## wurtzite AlN, Ru replacing Al, charge state -2, 3 unpaired electrons
PBEsol results
nearest-neighbor Ru–N distance: 2.11 Å
spring constant for stretching between ruthenium and the closest nitrogen atom: 6.4 eV/Å²
distance from Ru to each of its 2nd to 4th closest N neighbours: 2.18 Å
Ru–N stretching force constant for the 2nd to 4th nearest N atoms: 5.1 eV/Å²